Task: estimate the PBEsol result for a two-dimensional crystal of SnZrS4 (+0.75% in-plane uniaxial strain perpendicular to the shortest lattice vector).
Answer: VBM depth below vacuum 6.50 eV

Task: estimate the r²SCAN+D3(BJ) result for a sheet of MgCdCl4 (-0.75% biaxial strain in its plane).
Answer: VBM depth below vacuum 8.26 eV

Q: What does HSE06 give for a two-dimensional crystal of NiMnCl4?
A: The VBM depth below vacuum is 7.52 eV.

Task: estimate the LDA result for a two-dimensional crystal of chromium thiophosphate.
Answer: VBM depth below vacuum 5.87 eV

Task: estimate the PBEsol result for a two-dimensional crystal of indium monoselenide (strained +0.75% along both in-plane axes).
Answer: VBM depth below vacuum 5.96 eV

Q: What does PBEsol give for a sheet of GeSe (+2.4% uniaxial strain along a shortest lattice vector)?
A: The VBM depth below vacuum is 4.43 eV.

Q: What does PBE+D3(BJ) give for a two-dimensional crystal of ZnMgPI (+2% in-plane uniaxial strain perpendicular to the shortest lattice vector) (remark: doubtful)?
A: The VBM depth below vacuum is 3.24 eV.

Q: What does LDA give for a two-dimensional crystal of Sn3Ge5S4Se4 (strained +3% along both in-plane axes) (remark: doubtful)?
A: The VBM depth below vacuum is 5.11 eV.